•C≡Si_3 centre near the polar-face 4H-SiC/SiO2 interface, 0.8 Å into the 4H-SiC from interface 2, the C face, (000-1), of 4H-SiC against SiO2, total charge 0, reaction: C-H + HCl → C-Cl + H2 | r2SCAN+rVV10 (remark: one path at one site in one model; not checked against measurements) | forward activation energy: 6.13 eV | barrier height for the reverse reaction: 3.80 eV | ΔE_rxn: 2.34 eV